DFT results

r2SCAN+rVV10 run on TiZr₃Se₈ [R3̄m, rhombohedral] finished: electrons per atom (filled shells, Zr 4d) = 2.7, electrons per atom (filled shells, Ti 3d) = 2.6, band centre from the valence band top (filled shells, Ti 3d) = -2.81 eV, electrons per atom (filled shells, Se 4p) = 4.5, band centre from the valence band top (filled shells, Se 4p) = -2.62 eV
r2SCAN+U+rVV10 run on Co(H2PO4)2·2H2O [P21/c] finished: electrons per atom (filled shells, O 2p) = 5.0, band centre from the valence band top (filled shells, O 2p) = -4.02 eV
DFT (r2SCAN) run on K2(H6TeO6)(SeO4) [C2/c] finished: electrons per atom (filled shells, Te 5p) = 1.4, band centre from the valence band top (filled shells, Te 5p) = -5.66 eV, electrons per atom (filled shells, Se 4p) = 1.4, band centre from the valence band top (filled shells, Se 4p) = -4.72 eV, electrons per atom (filled shells, O 2p) = 5.0, band centre from the valence band top (filled shells, O 2p) = -2.13 eV
DFT (r2SCAN) run on Ir₅Rh₄Ni [P4/mmm, tetragonal] finished: electrons per atom (filled shells, Ni 3d) = 8.7, band centre from the Fermi level (filled shells, Ni 3d) = -2.12 eV, electrons per atom (filled shells, Rh 4d) = 8.1, band centre from the Fermi level (filled shells, Rh 4d) = -3.43 eV, electrons per atom (filled shells, Ir 5d) = 7.8, band centre from the Fermi level (filled shells, Ir 5d) = -3.67 eV
DFT (r2SCAN) run on Cu₂SrGeS₄ [I4̄2m, tetragonal] finished: electrons per atom (filled shells, Cu 3d) = 9.8, band centre from the valence band top (filled shells, Cu 3d) = -1.95 eV, electrons per atom (filled shells, Ge 4s) = 1.2, band centre from the valence band top (filled shells, Ge 4s) = -11.25 eV, electrons per atom (filled shells, Ge 4p) = 2.2, electrons per atom (filled shells, S 3p) = 4.9
DFT (r2SCAN) run on Ga₂La₅ [Ibam, orthorhombic] finished: electrons per atom (filled shells, Ga 4p) = 2.1, band centre from the Fermi level (filled shells, Ga 4p) = -1.35 eV
r2SCAN+U run on PuScLi₂O₆ [R3, rhombohedral] finished: electrons per atom (filled shells, Sc 3d) = 1.1, band centre from the valence band top (filled shells, Sc 3d) = -2.55 eV, electrons per atom (filled shells, Pu 6d) = 1.7, band centre from the valence band top (filled shells, Pu 6d) = -3.37 eV, electrons per atom (filled shells, Pu 5f) = 4.7, band centre from the valence band top (filled shells, Pu 5f) = -1.89 eV
DFT (r2SCAN) run on Au7In2Bi [Cmmm] finished: electrons per atom (filled shells, Bi 6s) = 2.0, band centre from the Fermi level (filled shells, Bi 6s) = -11.10 eV, electrons per atom (filled shells, Bi 6p) = 3.2, band centre from the Fermi level (filled shells, Bi 6p) = -3.33 eV
DFT (r2SCAN) run on Co₂Zr₃Hf₂ [C2/m, monoclinic] finished: electrons per atom (filled shells, Hf 5d) = 3.0, band centre from the Fermi level (filled shells, Hf 5d) = -1.69 eV, electrons per atom (filled shells, Zr 4d) = 3.1, band centre from the Fermi level (filled shells, Zr 4d) = -1.86 eV, electrons per atom (filled shells, Co 3d) = 7.8, band centre from the Fermi level (filled shells, Co 3d) = -2.26 eV
DFT (r2SCAN) run on SrAg2Zn [Cmcm] finished: electrons per atom (filled shells, Ag 4d) = 9.9, band centre from the Fermi level (filled shells, Ag 4d) = -5.02 eV, electrons per atom (filled shells, Zn 3d) = 10, band centre from the Fermi level (filled shells, Zn 3d) = -7.54 eV
DFT (r2SCAN) run on NaSCN [Pnma] finished: electrons per atom (filled shells, C 2p) = 2.1, band centre from the valence band top (filled shells, C 2p) = -4.06 eV, electrons per atom (filled shells, N 2p) = 3.8, band centre from the valence band top (filled shells, N 2p) = -3.36 eV, electrons per atom (filled shells, S 3p) = 4.4, band centre from the valence band top (filled shells, S 3p) = -2.01 eV
DFT (r2SCAN) run on UMoB4 [Cmmm] finished: electrons per atom (filled shells, B 2p) = 2.3, band centre from the Fermi level (filled shells, B 2p) = -4.49 eV
DFT (r2SCAN) run on CuRh₁₄Fe [Amm2, orthorhombic] finished: electrons per atom (filled shells, Fe 3d) = 6.4, band centre from the Fermi level (filled shells, Fe 3d) = -3.77 eV, electrons per atom (filled shells, Rh 4d) = 8.2, band centre from the Fermi level (filled shells, Rh 4d) = -3.08 eV, electrons per atom (filled shells, Cu 3d) = 9.7, band centre from the Fermi level (filled shells, Cu 3d) = -2.76 eV
DFT (r2SCAN) run on Zn₂TiHf₃ [P4/mmm, tetragonal] finished: electrons per atom (filled shells, Hf 5d) = 3.4, band centre from the Fermi level (filled shells, Hf 5d) = -1.65 eV, electrons per atom (filled shells, Ti 3d) = 2.9, band centre from the Fermi level (filled shells, Ti 3d) = -1.06 eV, electrons per atom (filled shells, Zn 3d) = 9.9, band centre from the Fermi level (filled shells, Zn 3d) = -7.26 eV
DFT (r2SCAN) run on Rh₂NbTi [P4/mmm, tetragonal] finished: electrons per atom (filled shells, Ti 3d) = 2.8, band centre from the Fermi level (filled shells, Ti 3d) = -3.05 eV, electrons per atom (filled shells, Nb 4d) = 4.1, band centre from the Fermi level (filled shells, Nb 4d) = -2.30 eV, electrons per atom (filled shells, Rh 4d) = 8.2, band centre from the Fermi level (filled shells, Rh 4d) = -3.40 eV
DFT (r2SCAN) run on CuMgCa₂ [Cmcm, orthorhombic] finished: electrons per atom (filled shells, Cu 3d) = 9.9, band centre from the Fermi level (filled shells, Cu 3d) = -2.96 eV
DFT (r2SCAN) run on In₇Au [Fm3̄m, cubic] finished: electrons per atom (filled shells, Au 5d) = 9.7, band centre from the Fermi level (filled shells, Au 5d) = -4.15 eV, electrons per atom (filled shells, In 5s) = 1.3, band centre from the Fermi level (filled shells, In 5s) = -4.55 eV, electrons per atom (filled shells, In 5p) = 1.8, band centre from the Fermi level (filled shells, In 5p) = -3.80 eV
DFT (r2SCAN) run on CrTlGeS₃ [P2₁/m, monoclinic] finished: electrons per atom (filled shells, Tl 6s) = 1.8, band centre from the valence band top (filled shells, Tl 6s) = -5.59 eV, electrons per atom (filled shells, Tl 6p) = 0.9, electrons per atom (filled shells, Cr 3d) = 4.7, band centre from the valence band top (filled shells, Cr 3d) = -2.90 eV, electrons per atom (filled shells, Ge 4s) = 1.6
DFT (r2SCAN) run on Be₂NaK₃H₈ [P3̄m1, trigonal] finished: electrons per atom (filled shells, K 3p) = 6.0, band centre from the valence band top (filled shells, K 3p) = -12.39 eV, electrons per atom (filled shells, H 1s) = 1.2, band centre from the valence band top (filled shells, H 1s) = -1.43 eV
DFT (r2SCAN) run on Ga₂PtRh [P4/mmm, tetragonal] finished: electrons per atom (filled shells, Rh 4d) = 8.4, band centre from the Fermi level (filled shells, Rh 4d) = -3.02 eV, electrons per atom (filled shells, Pt 5d) = 9.0, band centre from the Fermi level (filled shells, Pt 5d) = -4.29 eV, electrons per atom (filled shells, Ga 4s) = 1.0, band centre from the Fermi level (filled shells, Ga 4s) = -8.12 eV
r2SCAN+rVV10 run on wurtzite CdTe finished: electrons per atom (filled shells, Cd 4d) = 10, band centre from the valence band top (filled shells, Cd 4d) = -8.33 eV, electrons per atom (filled shells, Te 5s) = 1.9, band centre from the valence band top (filled shells, Te 5s) = -10.78 eV, electrons per atom (filled shells, Te 5p) = 5.1, band centre from the valence band top (filled shells, Te 5p) = -2.00 eV
DFT (r2SCAN) run on GaInPd₂Mg₄ [P6̄m2, hexagonal] finished: electrons per atom (filled shells, Pd 4d) = 9.5, band centre from the Fermi level (filled shells, Pd 4d) = -3.44 eV, electrons per atom (filled shells, In 5s) = 1.4, band centre from the Fermi level (filled shells, In 5s) = -5.85 eV, electrons per atom (filled shells, In 5p) = 3.0, band centre from the Fermi level (filled shells, In 5p) = -2.63 eV
DFT (r2SCAN) run on OsAmBa₂O₆ [Fm3̄m, cubic] finished: electrons per atom (filled shells, Ba 5p) = 5.9, band centre from the Fermi level (filled shells, Ba 5p) = -13.13 eV, electrons per atom (filled shells, Am 6d) = 1.4, band centre from the Fermi level (filled shells, Am 6d) = -4.60 eV, electrons per atom (filled shells, Am 5f) = 6.2, band centre from the Fermi level (filled shells, Am 5f) = -1.16 eV
r2SCAN+rVV10 run on CsSrAsS4 [P21/m] finished: electrons per atom (filled shells, Cs 5p) = 6.0, band centre from the valence band top (filled shells, Cs 5p) = -7.25 eV, electrons per atom (filled shells, As 4s) = 1.4, band centre from the valence band top (filled shells, As 4s) = -12.67 eV, electrons per atom (filled shells, As 4p) = 2.8, electrons per atom (filled shells, S 3p) = 4.9